Simulation summary

Q: What does r2SCAN meta-GGA give for Ba₆Nd₂Ti₄O₁₇ (P6₃/mmc) (remark: 4f levels left out)?
A: The energy above the convex hull is 19 meV atom⁻¹ and the ρ_calc is 5.54 g/cm3.

Q: What does r2SCAN meta-GGA give for ZrPd₃Zn₂ (P-3m1)?
A: The maximum ρλ over the transport axes is 21.2 ×10⁻¹⁶ Ω m².

Task: estimate the r2SCAN meta-GGA result for Sm₃Ru₂Ge₂ (Pbcm).
Answer: C11 137 GPa, C12 70.2 GPa, C13 85.8 GPa, C22 148 GPa, C23 80.9 GPa and C33 148 GPa

Task: estimate the r2SCAN meta-GGA result for TiNbB₃ (Cmcm).
Answer: Ti 3d electron count per atom (filled states) 2.8, titanium 3d band centre (filled states only, Fermi level at zero) -3.14 eV, Nb 4d electron count per atom (filled states) 4.1, niobium 4d band centre (filled states only, Fermi level at zero) -3.19 eV, B 2p electron count per atom (filled states) 2.5 and boron 2p band centre (filled states only, Fermi level at zero) -4.96 eV

Q: What does r2SCAN meta-GGA give for HfTiCoIr (F-43m)?
A: The wavelength of the dip in reflectivity is 630 nm and the reflectivity at the dip is 42 %.

Task: estimate the r²SCAN+rVV10 result for Ba₂AgZn₃Sb₄ (P-4m2).
Answer: average interband ε₂ between 800 and 2500 nm 9.6

Q: What does r²SCAN+rVV10 give for Ba₂CuAs₂ (C2/m)?
A: The interband contribution to ε2 at 0.5 eV is 0.25, the interband contribution to ε2 at 0.75 eV is 0.69, the interband contribution to ε2 at 1 eV is 1.7, the interband contribution to ε2 at 1.25 eV is 4.1, the interband contribution to ε2 at 1.5 eV is 7.4 and the interband contribution to ε2 at 2 eV is 12.

Q: What does HSE06 hybrid DFT give for Fr₂LiIr(CN)₆ (Fm-3m)?
A: The theoretical electronic band gap is 6.4 eV.

Q: What does r²SCAN+rVV10 give for C₁₂H₁₈N₄O (P-1)?
A: The hole effective mass at 6° from [1−11] is 3.2 mₑ and the hole effective mass at 16° from [1−1−1] is 10 mₑ.

Task: estimate the r²SCAN shifted to the HSE06 gap result for MgIrF6 (P312).
Answer: theoretical energy difference ΔE (absorption onset minus band gap) 0.01 eV, energy at which direct absorption first reaches 10 per micrometre 3.23 eV, α_direct at λ = 589 nm 0.00 per μm and theoretical maximum power conversion efficiency of a 0.5 μm thick solar cell from direct absorption 5.5 %

Task: estimate the r²SCAN+rVV10 result for Cs₃AlSb₂ (Ibam).
Answer: cell volume per atom 44 Å^3/atom

Q: What does r2SCAN meta-GGA give for Hf₂BSb (P6₃/mmc)?
A: The small-sphere absorption in water over the 400–700 nm range is 19 μm²/μm³ and the small-sphere absorption in water over the 700–1350 nm range is 5.2 μm²/μm³.